Crystal	Symmetry	Case	Functional	Remark	Result
IrO2	P42/mnm, No. 136	Ar bound to the Ir vacancy, Ar in 6-fold O coordination	r2SCAN	-	Bader charge on Ar 0.25 e; argon atomic volume V from Bader partitioning 15.2 Å3
amorphous Sc2O3	-	one Ar atom, at one cell's lowest site, centred 2.08 Å from the nearest atom of the undisturbed glass, closest contact Ar to O 2.66 Å, at rest	r2SCAN+rVV10	a learned potential made the glass; bonds of the glass change	Bader charge on Ar -0.05 e; maximum atomic displacement of the glass 1.05 Å; deformation energy of the glass 0.39 eV; residual strain energy after gas removal 0.08 eV
silicon-rich amorphous SiN:H network in which H makes up 13% of the atoms (Si52N56H16 cell)	-	one Ar atom, static, min.-energy site, 1 cell, d(center–nearest atom) = 2.47 Å in pristine glass, min. contact d(Ar···H) = 2.62 Å	r2SCAN+rVV10	the glass is a bond-switching model	Bader charge on Ar -0.03 e; maximum atomic displacement of the glass 0.17 Å; deformation energy of the glass 0.04 eV
amorphous Y2Si2O7	-	one Ar atom, at one cell's bottleneck, in a ring of 3 Y, 2 Si and 5 O atoms, centred 1.37 Å from the nearest atom of the undisturbed glass, closest contact Ar to O 2.49 Å, at the transition state	r2SCAN+rVV10	a learned potential made the glass; bonds of the glass change	Bader charge on Ar -0.02 e; maximum atomic displacement of the glass 1.25 Å; deformation energy of the glass 2.34 eV